[harmonic transition-state theory on optB88-vdW//rev-vdW-DF2] elementary step N2H4* + * → NH2NH* + H* on Rh(100) (remark: the same calculation in rev-vdW-DF2 missed its lab check on barriers): log10(kf/s⁻¹) at 200 °C = 6.4, log10(kf/s⁻¹) at 300 °C = 7.5, log10(kf/s⁻¹) at 400 °C = 8.4, log₁₀(k_−1/s⁻¹), reverse step, per site with θ = 1 for each reacting adsorbate, T = 300 °C = 3.3, reactive sticking coefficient at 300 °C (log10) = 0.0
[harmonic transition-state theory on rev-vdW-DF2] the reaction Ir(cyclo[CCHCHCHCH])(CO)2* → Ir(CO)2* + cyclo[CCHCHCHCH]* on Ir(100) (remark: this method missed its lab check on barriers; an adsorbate's ring lies on the surface, and has nearly left its metal): log10(kf/s⁻¹) at 200 °C = 5.3, log10(kf/s⁻¹) at 300 °C = 6.7, log10(kf/s⁻¹) at 400 °C = 7.6
[harmonic transition-state theory on rev-vdW-DF2] (CH3)2NNH2* + O* → CH3N(CH2)NH2* + OH* on Mo(110) (10.7 O/nm² precoverage), supercell area of 1.12 nm² (remark: this method missed its lab check on clean surfaces' barriers; the layer rearranges into a higher form than its reference, and a lower one may exist; the layer has a lower arrangement that the search missed; may be too fast, as any rise to the separated fragments isn't counted): 200 °C forward rate constant per site at unit coverages, log10(k/s⁻¹) = -7.8, 300 °C forward rate constant per site at unit coverages, log10(k/s⁻¹) = -4.2, 400 °C forward rate constant per site at unit coverages, log10(k/s⁻¹) = -1.7
[harmonic transition-state theory on r2SCAN+rVV10//rev-vdW-DF2] reaction Ru(cymene)* → Ru* + cymene* on Ru(10-15), cymene: p-cymene (remark: the same calculation in rev-vdW-DF2 missed its lab check on barriers; an adsorbate's ring lies on the surface, and has nearly left its metal; DFT didn't follow the whole path; an earlier saddle may be higher): log10(kf/s⁻¹) at 200 °C = -0.9, log10(kf/s⁻¹) at 300 °C = 1.6, log10(kf/s⁻¹) at 400 °C = 3.5
[harmonic transition-state theory on rev-vdW-DF2] the reaction Al(iPr-amd)(C2H5)* → Al(C2H5)* + iPr-amd* on Al/Cu-terminated θ-CuAl2(101), iPr-amd: N,N'-diisopropylacetamidinate (remark: this method missed its lab check on barriers; a much lower path may exist; DFT didn't follow the whole path): log10(kf/s⁻¹) at 200 °C = -0.5, log10(kf/s⁻¹) at 300 °C = 1.8, log10(kf/s⁻¹) at 400 °C = 3.4, log₁₀(k_−1/s⁻¹), reverse step, per site with θ = 1 for each reacting adsorbate, T = 300 °C = 3.9
[harmonic transition-state theory on rev-vdW-DF2] surface dissociation step Al(CH3)ClF* + * → Al(CH3)Cl* + F* on Al/Ru-terminated RuAl(110) (remark: this method missed its lab check on barriers; no saddle was found on the path): log10(kf/s⁻¹) at 200 °C = 7.6, log10(kf/s⁻¹) at 300 °C = 8.8, log10(kf/s⁻¹) at 400 °C = 9.6, reactive sticking coefficient at 300 °C (log10) = 0.0